Simulation summary

We ran PET-OMat-S+D3(BJ) (machine-learned potential) on the neutral Cs self-interstitial in Cs2TaOCl5 [I4mm, tetragonal] (36-atom supercell, elemental reference states) and found that its formation energy is -1.15 eV.
When a neutral Cs vacancy (site 1 of 3) in Cs3RbTe2 [P-4m2] (24-atom cell, from the pure elements) is calculated with vdW-DF-C09 (remark: doubtful: it includes the strain energy of another functional's geometry), the formation energy is 3.05 eV.
We ran HSE06 on neutral antisite Cu on the Pd sublattice in Sr2PdCuAs2 [P-6m2, hexagonal] (24-atom supercell, elemental reference states) (remark: doubtful: it includes the strain energy of another functional's geometry) and found that its formation energy is 0.44 eV.
When a neutral W vacancy (site 1 of 2) in VW3Cr2B4 [C2] (30-atom cell, from the pure elements) is calculated with HSE06 (remark: doubtful: it includes the strain energy of another functional's geometry), the formation energy is 3.36 eV.